DFT results

According to r2SCAN ΔSCF on r2SCAN+rVV10 geometries, a surface Hf atom (bonded to 6 O; 0.9 Å below the adsorbate-free surface's top heavy atom) beside reacted BF3 (split into BF2 (on Hf and O) and F (on Hf)) on bare monoclinic HfO2(001) (coverage 0.95 per nm²) (remark: its lab check passed, but had no case like this; the surface is metastable, as it has a lower form; other products may be lower; less sure for a transition metal in a compound) has a Hf 4f7/2 CLS relative to the substrate component of 0.15 eV, an initial-state component of the Hf 4f7/2 binding energy shift with respect to the substrate line of -0.06 eV and a final-state relaxation term in BE(Hf 4f7/2) − BE(substrate Hf 4f7/2) of 0.21 eV.